DFT results

At the r2SCAN+rVV10//rev-vdW-DF2 level, CH3C* + O* -> CH2C* + OH* on Ru (0001) (remark: the same calculation in rev-vdW-DF2 missed its lab check) shows an Ea relative to separately adsorbed reactants of 1.68 eV.

According to rev-vdW-DF2, the surface reaction H2_ads + O_ads → OH_ads + H_ads on Mo(321) (remark: this method missed its lab check) has an Ea relative to separately adsorbed reactants of 0.92 eV.

According to optB88-vdW//rev-vdW-DF2, the reaction cyclo[CCCH2CH2CCH(O)CH2CH2]* + O* → cyclo[CCCH2CH2CH(O)CCHCH2]* + OH* on Ir(211) (remark: the same calculation in rev-vdW-DF2 missed its lab check) has an Ea relative to separately adsorbed reactants of 1.76 eV.

According to optB88-vdW//rev-vdW-DF2, the reaction CCHCHCHCCH2CH2CHO* + O* → CCHCHCHCCH2CH2CO* + OH* on Rh(111) (remark: the same calculation in rev-vdW-DF2 missed its lab check) has an Ea relative to separately adsorbed reactants of 0.97 eV.

According to RPBE//rev-vdW-DF2, the reaction H2* + F* → HF* + H* on Si-terminated MnP-type RhSi(011) (axes b < a < c) (remark: a lower path, on which other bonds change too, may exist) has an Ea relative to separately adsorbed reactants of 1.65 eV.

According to optB88-vdW//rev-vdW-DF2, the reaction TaCp(CO)4* + H* → Ta(CO)4* + CpH* on Al-terminated Al3Ta(110) (remark: the same calculation in rev-vdW-DF2 missed its lab check; the surface itself rearranges; only an estimate, as no saddle converged) has an Ea relative to separately adsorbed reactants of 1.90 eV.

According to optB88-vdW//rev-vdW-DF2, the reaction AlH(CH3)2F* + TiF3* → Ti(CH3)F3* + AlH(CH3)F* on Al-terminated Al3Ti(110) (remark: the same calculation in rev-vdW-DF2 missed its lab check) has an Ea relative to separately adsorbed reactants of 0.46 eV.

According to RPBE//rev-vdW-DF2, CH3C(CH)O* + O* -> CH3C(C)O* + OH* on Cu (111) has an Ea relative to separately adsorbed reactants of 1.27 eV.

At the r2SCAN+rVV10//rev-vdW-DF2 level, H2O* + Cl* → HCl* + OH* on Si-terminated tetragonal WSi2(112) (remark: the same calculation in rev-vdW-DF2 missed its lab check; a lower minimum lies just before the saddle; the top lies below the separated reactants or products) shows an Ea relative to separately adsorbed reactants of 0.36 eV.

At the RPBE//rev-vdW-DF2 level, the reaction NH2* + O* → NH* + OH* on Al-terminated RuAl(100) (remark: a lower minimum lies just before the saddle) shows an Ea relative to separately adsorbed reactants of 0.77 eV.